At the scalar-relativistic Hartree-Fock level, an isolated pair of neutral As and Te atoms (lowest electronic state found, head-on collision, by centre-of-mass energy) (remark: not checked against measurements) shows a distance of closest approach (at 1 eV) of 2.037 Å, a distance of closest approach (at 3 eV) of 1.917 Å, a distance of closest approach (at 10 eV) of 1.708 Å, a distance of closest approach (at 30 eV) of 1.465 Å, a distance of closest approach (at 100 eV) of 1.164 Å and a distance of closest approach (at 300 eV) of 0.912 Å.

At the r2SCAN ΔSCF on r2SCAN+rVV10 geometries level, an N atom (in C8H25N4Zr; bonded to 2 C and Zr; one of 2 alike) of reacted Zr(NMe2)4 (turned into C8H25N4Zr (with H from the slab, on Ga and O)) on amorphous InGaZnO<sub>4</sub> surface with OH at an areal density of 6.9 nm⁻² (θ = 0.86 nm⁻²) (remark: its lab check passed, but had no case like this; one small patch, and a learned potential made the glass; the surface is metastable, as it has a lower form; other products may be lower) shows a core-level N 1s binding energy (from the vacuum level of the adsorbate-free surface, calibrated to one measured line) of 402.26 eV.

At the transition-state theory on ωB97M-V//r2SCAN+rVV10 level, the reaction N-H* + Ru(EtCp)2 → N-Ru(EtCp)* + EtCpH (Ru(EtCp)2 = bis(ethylcyclopentadienyl)ruthenium) at a full inhibitor layer of acetylacetone (enol) (bound by Hacac + NH2* → C5H7O2* + NH3; 3.4 per nm²) on amorphous Si<sub>3</sub>N<sub>4</sub> with surface densities of 4.3 NH<sub>2</sub> and 4.3 NH per nm² (supercell area 1.16 nm², p<sub>gas</sub> = 10 Pa) (remark: not checked against measurements; from a constrained structure, not a true saddle; its edge-sharing tetrahedra may be unusually reactive; one patch of a glass that a learned potential made; the slab has a lower form; with estimated vibrations) shows a Arrhenius activation energy of the reaction from the adsorbed state (250 °C) of 6.67 eV, a log10 of the rate constant of the reaction from the adsorbed state in s⁻¹ (250 °C) of -51.3 and a log10 of the reaction probability per collision (250 °C) of -62.1.

At the ωB97M-V//ωB97X-D3(BJ) level, the gas-phase dissociation SiF(NH2)3 → SiF(NH2)2 + NH2 (remark: not checked against measurements) shows a bond dissociation energy at 0 K of 4.97 eV.

According to harmonic transition-state theory on rev-vdW-DF2, the reaction Ru(chd)(CO)3* → Ru(chd)(CO)2* + CO* on Ru(0001) (chd: 1,3-cyclohexadiene) (remark: this method missed its lab check on barriers) has a log10 of the forward rate constant in s⁻¹ (200 °C) of 11.0, a log10 of the forward rate constant in s⁻¹ (300 °C) of 11.4, a log10 of the forward rate constant in s⁻¹ (400 °C) of 11.7, a log10 of the backward rate constant in s⁻¹ (300 °C, per site at unit coverages) of 5.3 and a log10 of the reaction probability per collision from the gas (300 °C) of 0.0.

According to rev-vdW-DF2, TaNBr<sub>2</sub>* decomposition to TaBr<sub>2</sub>* + N* on the N termination of ε-TaN(10-11) (remark: the saddle has no imaginary mode on a rigid slab) has a Ta-N distance in the transition state (breaking bond) of 3.42 Å, a net Bader charge on the adsorbate in the transition state of -0.99 e and a zero-point correction to the forward barrier of -0.03 eV.

At the r2SCAN ΔSCF on r2SCAN+rVV10 geometries level, an F atom (in C5H2F6O2; bonded to C; one of 6 alike) of reacted hexafluoroacetylacetone (enol) (turned into C6H5F6O2 (with CH3 from the slab, on Si)) on amorphous SiO2 with 4.1 Si-CH3 per nm² (coverage 0.69 per nm²) (remark: not checked against measurements; one small patch, and a learned potential made the glass; other products may be lower) shows a core-level F 1s binding-energy shift (relative to F bonded to C in gaseous Hhfac, 1.34 Å from its heavy neighbour) of -1.39 eV, an initial-state part of the F 1s shift (relative to F bonded to C in gaseous Hhfac, 1.34 Å from its heavy neighbour) of -0.70 eV and a final-state (screening) part of the F 1s shift (relative to F bonded to C in gaseous Hhfac, 1.34 Å from its heavy neighbour) of -0.69 eV.

According to CCSD(T)//PBE0-D3(BJ), the gas-phase reaction AlH(CH3)F → Al(CH3) + HF (remark: not checked against measurements) has a reaction enthalpy at 298 K of 293.7 kJ/mol.

According to r2SCAN with half a core hole, an O atom (neighbours Zn at 1.93 Å (which has 4 O), Zn at 2.08 Å (4 O), In at 2.13 Å (4 O), In at 2.48 Å (6 O); 1.81 Å from the defect) at an O vacancy (charge +2; the missing O was bonded to 4 In; nearest metals In at 2.2 Å, In at 2.5 Å, In at 2.6 Å, In at 2.6 Å and Zn at 2.9 Å) in amorphous indium-zinc oxide (1:3 In:Zn) (1 eV smearing, energy calibration from the experimental ZnO peak position) (remark: such values missed their lab check; a learned potential made the glass) has an onset of the O K-edge absorption (where the cross-section reaches 0.25 Mb) of 531.38 eV, a centroid of the O K-edge absorption (over 528 to 548 eV) of 537.99 eV, a peak energy of the O K-edge absorption (1st of 2 peaks) of 534.4 eV and a peak energy of the O K-edge absorption (2nd of 2 peaks) of 546.8 eV.

According to HISS, an O vacancy with added F near the interface of SiO2 on Si0.75Ge0.25(001) strained to Si (in the amorphous SiO<sub>2</sub>, 1.8 Å away from interface 1) (remark: one site in one model; shallow levels aren't counted; its depth differs with its charge) has a stable charge with the Fermi level at the VBM of Si0.75Ge0.25 of 1 e and a stable charge with the Fermi level at the CBM of Si0.75Ge0.25 of -1 e.

At the r²SCAN level, Ru substitution for Cu at the (101)[010] symmetric tilt GB in CuAl<sub>2</sub> (θ phase) (A = 0.92 nm² per solute) (remark: not checked against measurements; a lower structure of the clean boundary exists) shows a segregation energy from a substitutional site in bulk CuAl2 (negative if bound) (most stable site) of -0.27 eV.

According to LAK on r2SCAN geometries, an O atom (bonded to 2 In and 2 Zn; 3.18 Å from the defect) at an O vacancy holding two H (charge +2; as one H on metal and a hydroxyl; the missing O was bonded to 2 In and 1 Zn; nearest metals Zn at 1.9 Å, In at 2.0 Å, In at 2.3 Å, In at 3.2 Å and In at 3.4 Å) in amorphous indium-zinc oxide (1:1 In:Zn) (remark: such values missed their lab check; a learned potential made the glass) has a quadrupole coupling C_Q of ¹⁷O of -2.14 MHz.

At the transition-state theory on r2SCAN+rVV10 level, the reaction Ru(C5H5)* + H2 → RuH(C5H5)* + H* (with that H on an atom that held the fragment) on hydroxylated monoclinic ZrO2(-111), with 4.5 bridging OH per nm², carrying the product of O-H* + RuCp2 → O-Ru(C5H5)* + CpH (supercell area 1.33 nm², p<sub>gas</sub> = 10 Pa) (remark: not checked against measurements; a lower path may exist; the precursor's own reaction is doubtful) shows a Arrhenius activation energy of the reaction from the adsorbed state (250 °C) of 0.85 eV, a log10 of the prefactor of the reaction from the adsorbed state in s⁻¹ (250 °C) of 11.2, a log10 of the rate constant of the reaction from the adsorbed state in s⁻¹ (250 °C) of 3.0, a log10 of the reverse rate constant in s⁻¹ (250 °C) of 1.0 and a log10 of the forward rate per site in s⁻¹, ignoring the reverse reaction (250 °C) of -5.5.

According to a collision-limit estimate on PBE0-D3(BJ), the gas-phase reaction TaO(NEt2)3 → TaO(NEt2)2 + NEt2 (remark: not checked against measurements) has a log10 of an upper bound on the high-pressure rate constant in s⁻¹ (200 °C) of -19.7, a log10 of an upper bound on the high-pressure rate constant in s⁻¹ (300 °C) of -12.6 and a log10 of an upper bound on the high-pressure rate constant in s⁻¹ (400 °C) of -7.6.

According to transition-state theory on ωB97M-V//r2SCAN+rVV10 with a CCSD(T) cluster correction, the reaction GaCl3(g) + H* → GaCl2* + HCl(g) (exchange with a surface group; the two bonds swap partners) at a surface Ge atom on H-covered Ge(001)-2×1 (2.56 nm² cell) (remark: not checked against measurements; a lower path may exist) has a log10 of the rate of crossing the barrier in s⁻¹ (from the gas at 1 Torr, per free site, 300 °C) of -3.0, a log10 of the rate of crossing the barrier in s⁻¹ (from the gas at 1 Torr, per free site, 400 °C) of -2.2, a log10 of the rate of crossing the barrier in s⁻¹ (from the gas at 1 Torr, per free site, 500 °C) of -1.6, a log10 of the rate constant of crossing the barrier in s⁻¹ (from the adsorbed state, 300 °C) of 1.6, a log10 of the rate constant of crossing the barrier in s⁻¹ (from the adsorbed state, 400 °C) of 3.4 and a log10 of the rate constant of crossing the barrier in s⁻¹ (from the adsorbed state, 500 °C) of 4.7.

According to r²SCAN, polar orthorhombic (Pca21) HfO2 with Al on 3.12% of the cation sites, Sc on 3.12% of the cation sites and compensating vacancies on 1.56% of the O sites (stress-free, one quasi-random Hf30AlScO63 cell, uniform polarization reversal through the tetragonal structure) (remark: not checked against measurements) has a switching barrier of 64.1 meV per formula unit, an energy of the reversed state relative to the start, with the dopants left in place of 17.3 meV per formula unit and a spontaneous polarization (half the charge switched along c) of 47.3 μC/cm².

At the B3LYP-D4/C-PCM level, the TS2 structure on the Si–N cleavage pathway of Si(NH<sub>2</sub>)<sub>3</sub>-NHCH<sub>3</sub> (a molecular model of SiCN) reacting with HF in water (3 further explicit waters, etchant at 1 mol/L, associative path; at this point: Si-N breaks) shows a Si-N distance (bond to the leaving group) of 2.888 Å and a magnitude of the imaginary frequency of 36 cm-1.

According to r2SCAN+rVV10, polar o-HfO<sub>2</sub> with 3.12% of the cations replaced by Sr and 1.56% of the O sites left vacant as compensation ((001) film, +3% epitaxial strain, one Hf<sub>31</sub>SrO<sub>63</sub> SQS supercell) has a mean Born effective charge of Sr of 2.62 e, a mean Born effective charge of Hf of 5.17 e and a mean Born effective charge of O of -2.58 e.

According to harmonic transition-state theory on RPBE//rev-vdW-DF2, the reaction MoO(NH3)(OH)* → MoO2(NH3)* + H* on Mo/N-terminated β-Mo2N(001) has a log10 of the forward rate constant in s⁻¹ (200 °C) of 6.0, a log10 of the forward rate constant in s⁻¹ (300 °C) of 7.3, a log10 of the forward rate constant in s⁻¹ (400 °C) of 8.1 and a log10 of the backward rate constant in s⁻¹ (300 °C, per site at unit coverages) of 0.8.

At the ωB97M-V//ωB97X-D3(BJ) level, the gas-phase dissociative electron attachment e⁻ + AlMe2(PH3) → AlMe(PH3)⁻ + CH3 (remark: not checked against measurements) shows a thermochemical threshold energy at 0 K of 2.10 eV.

At the transition-state theory on PBE0-D3(BJ) on r2SCAN+rVV10 geometries level, one Ne atom in HfSiO<sub>4</sub> (amorphous) (remark: not checked against measurements; a learned potential made the glass; uncertain by an order of magnitude or more; a real film may be far more permeable; in some cells the top is approximate, as no saddle converged) shows a log10 of the permeability in mol/(m s Pa) (dilute gas, 25 °C, median over 5 cells) of -30.6, a log10 of the permeability in mol/(m s Pa) (dilute gas, 200 °C, median over 5 cells) of -24.4, a log10 of the permeability in mol/(m s Pa) (dilute gas, 400 °C, median over 5 cells) of -21.3 and a log10 of the permeability in mol/(m s Pa) (dilute gas, 900 °C, median over 5 cells) of -18.1.

According to ωB97M-V//ωB97X-D3(BJ), the dissociation of PdCl<sub>2</sub>⁻ into PdCl and Cl⁻ in the gas phase (remark: not checked against measurements) has a dissociation energy at 0 K of 2.72 eV.

According to rev-vdW-DF2, the surface reaction CH<sub>3</sub>C(O)NCH<sub>2</sub>* + O* ⟶ CH<sub>3</sub>C(O)NCH* + OH* on the Ir(111) slab (remark: not checked against measurements) has a reaction energy (each species adsorbed separately) of 0.47 eV.

At the r2SCAN on HSE06 geometries level, the point defect N<sub>Al</sub> in 2H-AlN (charge -1, spin 1/2, about Cs symmetry, nucleus: N with 2 N at 1.45 Å, part of the defect and with the most spin) shows a quadrupole coupling eQVzz/h of ¹⁴N of 4.63 MHz and a net spin on the atom (in its Voronoi cell) of 0.623 electrons.

At the HSE level, OH on Se's site in free-standing monolayer 1T-PtSe2 (remark: a hybrid suits the metal reservoir poorly; a lower bound, as the guest's own compounds aren't counted; not checked against measurements) shows a formation energy when neutral (Pt-rich, with O from O2 gas and H from H2 gas) of -0.99 eV and a formation energy when neutral (Se-rich, with O from O2 gas and H from H2 gas) of -0.22 eV.

According to HSE, an O vacancy near the interface of orthorhombic Hf0.5Zr0.5O2(100) on amorphous SiO2 (0.4 Å into the orthorhombic Hf0.5Zr0.5O2 from interface 2, at a site bonded to 1 Hf + 1 Zr) (remark: one site in one model; this method missed its lab check) has an effective correlation energy U (charge +1) of -0.14 eV.

At the RPBE//rev-vdW-DF2 level, TiF<sub>3</sub>* ⟶ TiF<sub>2</sub>* + F* at the Al-terminated (110) facet of γ-phase TiAl (remark: may include the slab's own magnetism) shows an activation barrier from the adsorbed reactant of 0.64 eV.

At the ωB97X-D3(BJ) level, gaseous BCl(OH2)⁻ (doublet, anion of: aquachloroboron) (remark: the ion is at best metastable) shows a Hirshfeld charge on the B atom of -0.47 e, a Hirshfeld charge on the Cl atom of -0.32 e, a Hirshfeld charge on the aqua ligand of -0.21 e, a Hirshfeld spin population on the B atom of 0.78, a Hirshfeld spin population on the Cl atom of 0.14 and a Hirshfeld spin population on the aqua ligand of 0.08.

According to PBE0-D3(BJ)/SMD//B3LYP-D4, aqueous Si-N bond rupture in the Si(OSiH<sub>3</sub>)<sub>2</sub>(NH<sub>2</sub>)-NHSiH<sub>3</sub> cluster model of Si oxynitride with HF<sub>2</sub>⁻ as the etching species (extra explicit waters: 3, etchant: 1 M, mechanism: associative) (remark: this method missed its lab check; the change with temperature is unreliable; probably overstates the barrier, as another protonated group would leave first; ωB97M-V's Si-N barriers are far below those from measured etch rates) has a log10 of the Eyring rate per bond in s⁻¹ (80 °C, 1 mol/L of etchant) of 4.7.

According to ωB97X-D3(BJ), gaseous GaMe(OMe)2 (name: dimethoxo(methyl)gallium) has a Hirshfeld charge on the Ga atom of 0.62 e, a Hirshfeld charge on the methyl ligand of -0.10 e and a Hirshfeld charge on each methoxo ligand of -0.26 e.

At the ωB97X-D3(BJ) level, the product complex (PC) of Al(CH<sub>3</sub>)<sub>3</sub>(g) + Si(NH<sub>2</sub>)<sub>4</sub>(g) → Al(CH<sub>3</sub>)<sub>2</sub>(NH<sub>2</sub>)(g) + Si(CH<sub>3</sub>)(NH<sub>2</sub>)<sub>3</sub>(g) (singlet; second reactant: a molecular model of an amino group; surface modeled: silicon nitride) shows a Al-C distance (bond that the reaction breaks) of 3.71 Å, a Al-C Mayer bond order (bond that the reaction breaks) of 0.00, a Si-N distance (bond that the reaction breaks) of 3.44 Å, a Si-N Mayer bond order (bond that the reaction breaks) of 0.03, a Al-N distance (bond that the reaction forms) of 1.84 Å and a Al-N Mayer bond order (bond that the reaction forms) of 0.95.

At the HSE06 on r2SCAN geometries level, an O atom (bonded to 2 In and 1 Ga; to 1 In, 1 Ga and 1 Zn without the defect; 3.16 Å from the defect) at an O vacancy (charge 0; the missing O was bonded to 1 In, 1 Ga and 1 Zn; nearest metals In at 1.4 Å, Zn at 1.9 Å, Zn at 2.7 Å, Ga at 3.1 Å and In at 3.4 Å) in amorphous 4:2:3 indium-gallium-zinc oxide (remark: such values missed their lab check; a learned potential made the glass) shows a quadrupole coupling C_Q of ¹⁷O of 5.48 MHz.